Calculated properties

[SCAN+rVV10] GeCl2 (space group Pnma): volume per atom = 28.9 Å3/atom
[evGW@r2SCAN] TlHfS2Cl (space group P2_1/m), uniaxial [010] strain of +3%, laterally clamped: computed direct band gap = 3.128 eV
[GGA-PBEsol] Al7P2As5 (space group R3m): elastic stiffness constant C13 = 40.26 GPa, elastic stiffness constant C33 = 147.9 GPa, elastic stiffness constant C44 = 36.30 GPa, ν (Hill average) = 0.271, calculated Vickers hardness (empirical relation) = 6.230 GPa, speed of sound (longitudinal, polycrystalline) = 6.255 km s⁻¹
[rVV10] SbSeCl (space group C2/m), +1% (100) biaxial strain: volume per atom = 28.3 Å3/atom
[SevenNet-0 (machine-learned potential)] Zn2BiSbO6 (space group R-3): softest optical mode frequency at q = 0 (negative if unstable) = 22.34 cm⁻¹
[rVV10] Sn2Zn2S2TeSe (space group Pm) (remark: without LO-TO splitting): ω_max(Γ) = 256 cm⁻¹
[HSE] SrPbSSe (space group R3m): volume per atom = 28.7 Å3/atom
[EAM (force field)] MgCu5 (space group P-62m): volume per atom = 14.1 Å3/atom
[r²SCAN] SrHOI (space group P63mc): effective mass of electrons = 0.36 mₑ
[r2SCAN+D3(BJ)] ordered Bi2Te2Se0.5S0.5 (space group P2/m): average distance from Se to its 6 nearest neighbors = 3.073 Å, average distance from S to its 6 nearest neighbors = 3.028 Å
[DD-RSH-CAM] SnI2 (space group P3m1), +2.25% shear strain between [0001] and [1-100]: computed VBM–CBM gap = 2.62 eV; vs experimental value: unstrained SnI2 (C2/m): band gap 2.4 eV
[HSE] Cu2Ga2Ge (space group P-3m1): computed VBM–CBM gap = 0.00 eV
[DFT-LDA] Ti3VCN (space group Imm2) (remark: doubtful: it includes the strain energy of another functional's geometry): formation energy per atom = -1.05 eV/atom
[GGA-PBEsol] Sn3ZnSeTe3 (space group Amm2): bulk modulus B = 35 GPa
[SCAN] TaVPd2Al2 (space group P-4m2): formation energy per atom = -0.37 eV/atom
[GGA-PBEsol] ScSbO4 (space group Cmmm), -3% (010) biaxial strain: energy relative to the unstrained structure = 41.18 meV atom⁻¹, average of the two in-plane principal stresses (tension taken as positive) = -19.49 GPa
[r²SCAN] Si3C2Ge (space group I-4m2), +1.5% biaxial strain in the (100) plane: DOS within ~0.2 eV of EF = 0.158 states/eV per atom, orientationally averaged unscreened plasma frequency = 3.957 eV, directionally averaged resistivity–mean free path product = 25.02 10⁻¹⁶ Ω m², energy relative to the unstrained structure = 4.697 meV atom⁻¹, average of the two in-plane principal stresses (tension taken as positive) = 4.171 GPa
[r²SCAN] LaPtP (space group P6_3/mmc), with the lattice vectors of LaPtAs: mean NN distance = 2.764 Å, average P-site bond length (3 nearest neighbors) = 2.522 Å
[r²SCAN] Y3Co2Ga (space group P4/mmm), -2.25% biaxial strain in the (001) plane, other dimensions held (remark: doubtful): total magnetic moment per atom = 0.22 Bohr magnetons per atom
[DFT-LDA] NiGaO3 (space group P6_3/mmc), +1% (11-20) biaxial strain: total magnetic moment per atom = 0.20 Bohr magnetons per atom
[GGA-PBEsol] NaSnH (space group Ama2): softest optical mode frequency at q = 0 (negative if unstable) = 42.38 cm⁻¹
[r²SCAN] ordered Al1.5In0.5S3 (space group Cm), +1% (001) biaxial strain: static dielectric constant κ = 6.6
[r2SCAN+D3(BJ)] CdNSe2S (space group P-1): formation energy per atom = 0.15 eV/atom
[M06-SX] CaWO4 (space group P2/c): computed direct band gap = 5.722 eV